DFT results

Within HSE06, La2PdO4 (space group P4/ncc) is found to have a calculated bandgap energy of 3.26 eV.

Na4SeS (space group I41/amd) was studied in r²SCAN+rVV10, where its EFG Vzz (Na) equals -0.097 ×10²¹ V/m², its EFG asymmetry (Na) equals 0.77, its size of the Na NMR quadrupolar coupling CQ equals 0.244 MHz, its highest Na NQR frequency equals 0.134 MHz, its EFG Vzz (Se) equals -0.59 ×10²¹ V/m² and its EFG asymmetry (Se) equals 0.00.